Calculated properties

CsBiCuCl6 (C2, No. 5) / r2SCAN+rVV10 / on-site magnetic moment m_Cu 0.59 Bohr magnetons
Ba3Cu2O4F2 (I4/mmm, No. 139) / r2SCAN+U / mean Bader atomic volume of barium 22.9 Å^3 / mean Bader atomic volume of copper 11.2 Å^3 / mean Bader atomic volume of oxygen 12.3 Å^3 / mean Bader atomic volume of fluorine 16.0 Å^3
UNiRuPt (Pmmm) / DFT-r2SCAN / N(EF) with SOC 0.40 per eV per atom
TiNbRhAu (P4mm, No. 99) / DFT-r2SCAN / absorptive part of the interband relative permittivity at 3 eV 16 / absorptive part of the interband relative permittivity at 5 eV 10
Na2LaYF8 (I-4m2, No. 119) / DFT-r2SCAN / La 5d PDOS per atom integrated over occupied states 0.9 / occupied La 5d band centre relative to the VBM -2.06 eV / La 4f PDOS per atom integrated over occupied states 0.2 / occupied La 4f band centre relative to the VBM -1.12 eV / Y 4d PDOS per atom integrated over occupied states 0.9 / occupied Y 4d band centre relative to the VBM -2.10 eV
K8BaSe6 (I-42m, No. 121) / r2SCAN+rVV10 / CIELAB lightness 38 / CIE 1976 a* coordinate 16 / b* -2 / C*ab 16
Ag2Au3Ga2 (C2/m, No. 12) / DFT-r2SCAN / absorptive part of the interband relative permittivity at 3 eV 7.2 / absorptive part of the interband relative permittivity at 5 eV 4.5
BaAuScSe3 (P2_1/m, No. 11) / r2SCAN+rVV10 / ΔEf -1.62 eV/atom